RPBE at r²SCAN's lattice gives a Hf dopant on a Si site complexed with a N dopant on an O site in α-quartz silicon(IV) oxide in No. 154 (charge +2, C1 symmetry, local vibrational mode: the only one, mainly a stretch of O-N) (remark: its lab check passed, but had no case like this; may lie within the host's longitudinal optical band) a wave number within the harmonic approximation of 1234 cm⁻¹. PBEsol gives the band of the rock of CH3 bonded to Si (mixed with the antisymmetric Si-C stretch of CH3 bonded to Si; the 3rd highest in wavenumber of 3 such; 3 modes per cell) at the reacting site after the step Si-H* + SiMe3(NMe2) → Si-SiMe3* + HNMe2 on Si(100)-(2×1), with one H on each dimer atom (1.2 nm² cell) (remark: the product may have lower forms) an intensity-weighted average harmonic wavenumber of 669 cm⁻¹.